{"formula": "Cs3CoO3(O2)", "sg": "P-1, triclinic", "xc": "r²SCAN+U", "total magnetic moment per atom [μB/atom]": 0.00}
{"formula": "MgP2N4", "sg": "I-4, tetragonal", "xc": "r2SCAN meta-GGA", "calculated density [g/cm³]": 3.13, "E_hull (compound itself excluded from the hull) [meV atom⁻¹]": -75, "E_coh per atom [eV/atom]": 4.80}
{"formula": "Li4Fe5(PO4)6", "sg": "Pc", "xc": "r²SCAN+U", "(V_filled − V_empty)/V_empty for Li insertion [%]": 4.2, "average potential vs. Li metal for complete Li removal [V]": 4.97, "binding energy averaged over all Li atoms in the crystal [eV/atom]": 4.97, "energy above competing phases after complete Li removal [meV atom⁻¹]": 107, "hull distance of the fully Li-depleted structure [meV atom⁻¹]": 107}
{"formula": "tin(II) monofluorophosphate", "sg": "Cc, monoclinic", "xc": "HSE06 hybrid DFT", "computed Eg^dir [eV]": 4.98}
{"formula": "(As4O6)(P4O9)", "sg": "R3, rhombohedral", "xc": "r²SCAN+D4", "atomic volume [Å^3/atom]": 14.8}
{"formula": "Rb2AlTi2BO8", "sg": "P3, trigonal", "xc": "HSE06 hybrid DFT", "computed energy gap [eV]": 6.00}
{"formula": "K3Mn2CoP3", "sg": "Pmmn, orthorhombic", "xc": "r2SCAN meta-GGA", "calculated density [g/cm³]": 3.19, "E_hull (compound itself excluded from the hull) [meV atom⁻¹]": 79, "E_coh per atom [eV/atom]": 3.21, "Fermi-level density of states [per eV per atom]": 0.15}
{"formula": "ordered Rb0.25Li0.75F", "sg": "P-62c, hexagonal", "xc": "r²SCAN0", "ΔHf [eV/atom]": -3.11}
{"formula": "Al(CO3)F", "sg": "P-62c, hexagonal", "xc": "HSE06, on the structure from HSE06, of the electrons alone, at long wavelengths", "HSE06 refractive index": 1.450, "HSE06-calculated refractive-index anisotropy Δn": 0.144}
{"formula": "LuMn6Ge4Si2", "sg": "P6/mmm, hexagonal", "xc": "DFT (PBEsol)", "calculated density [g/cm³]": 8.16, "Fermi-level density of states [per eV per atom]": 0.60}
{"formula": "Al3BC", "sg": "P63/mmc", "xc": "r2SCAN meta-GGA", "calculated density [g/cm³]": 2.85, "E_coh per atom [eV/atom]": 5.11}
{"formula": "NaAuO", "sg": "I4/mmm", "xc": "DFT (PBE)", "calculated density [g/cm³]": 7.37, "E_coh per atom [eV/atom]": 3.26}